Simulation summary

The (001) facet of ordered Ta0.5Nb0.5C (I4_1/amd, No. 141) (11.1 Å film) was studied in DFT (r2SCAN), where its work function equals 3.62 eV.

A (110) thin film of SrCaAuAg intermetallic (about 8 Å thick, with Zn for the outermost Ag) was studied in rev-vdW-DF2, where its work function equals 3.00 eV.

A (10-10) thin film of HfNbCSn (about 8 Å thick) was studied in hybrid DFT (HSE06), where its work function equals 3.81 eV.

Within hybrid DFT (HSE06), a (10-10) film of Y3CuAl5 (about 12 Å thick (on the ordered crystal's own axes), with Lu for the outermost Y) is found to have a work function of 3.61 eV.

Within r2SCAN+D3(BJ)-ATM, the (010) facet of Mg2ScSn3 intermetallic (Cmmm, No. 65) (21.4 Å film) is found to have a work function of 3.79 eV.

Within hybrid DFT (HSE06), the (110) facet of Hf5Zn3 intermetallic (P4/mmm, No. 123) (6.8 Å film) is found to have a work function of 4.31 eV.

The (100) facet of barium palladium phosphide BaPdP (I4_1md, No. 109) (8.7 Å film) was studied in hybrid DFT (HSE06), where its work function equals 2.74 eV.

A (100) thin film of CaPtAl intermetallic (about 7 Å thick, with Si for the outermost Al) was studied in DFT (LDA), where its work function equals 4.31 eV.

The (10-11) facet of WRh3 intermetallic (P6_3/mmc, No. 194) (6.4 Å film) was studied in r2SCAN+SOC, where its work function equals 4.64 eV.

The (100) facet of calcium nickel antimonide CaNi4Sb2 (P4_2/mnm, No. 136) (11.3 Å film) was studied in hybrid DFT (HSE06), where its work function equals 4.01 eV.

Within DFT (PBEsol), a Cl-for-Te substitution (next to 3 Bi) in a sheet of ScGeBiTe4 (1 in 16) (remark: doubtful) is found to have a work function of 4.92 eV.

Within DFT (r2SCAN), a (10-10) thin film of V6Au intermetallic (about 10 Å thick ({541} on the underlying cubic axes), with Nb for the outermost V) is found to have a work function of 4.15 eV.

The (100) facet of BaAg2Al2 intermetallic (I4/mmm, No. 139) (4.4 Å film) was studied in DFT (r2SCAN), where its work function equals 2.84 eV.

Within PBEsol+D3, the (010) facet of ordered In0.6Al0.4As0.8Sb0.2 (Imm2, No. 44) (6.4 Å film) (remark: doubtful) is found to have a work function of 4.67 eV.

Within r2SCAN+rVV10, a P-for-O substitution in a sheet of GeO (1 in 16) is found to have a work function of 5.29 eV.

Within DFT (PBEsol), the (110) facet of TiRuPtAl intermetallic (P4mm, No. 99) (4.4 Å film) is found to have a work function of 4.70 eV.